Q: What does HSE06 give for VW (space group Pm-3m)?
A: The bulk modulus in HSE06 is 270 GPa, the shear modulus in HSE06 is 30 GPa and the Young's modulus in HSE06 is 88 GPa.

Task: estimate the HSE06 result for L12 Ni3Ge (space group Pm-3m).
Answer: bulk modulus in HSE06 212 GPa, shear modulus in HSE06 92 GPa and Young's modulus in HSE06 241 GPa